DFT results

* GeSi7 (P-43m): DFT-LDA (remark: without LO-TO splitting) highest zone-center phonon frequency 503 cm⁻¹